{"compound": "Ge1 O6 Sr1 Te1", "space_group": "P312, trigonal", "system": "antisite Te on the Ge sublattice (Te(Ge))", "method": "r2SCAN with HSE06 band edges", "remark": "further charges may be stable", "emission linewidth at 300 K for hole capture by the +1 charge state [eV]": 0.76}